{"formula": "gas-phase reaction SnF4(SMe2) → SnF4 + Me2S", "xc": "PBE0-D3(BJ)", "Sn-S distance to the leaving ligand in the reactant [Å]": 2.619, "total Wiberg-Mayer bond order to the leaving ligand": 0.47, "relaxed force constant of the bond that breaks [N/m]": 79, "Bader charge on the leaving ligand in the reactant [e]": 0.25, "electronic dissociation energy to unrelaxed fragments [kJ/mol]": 150}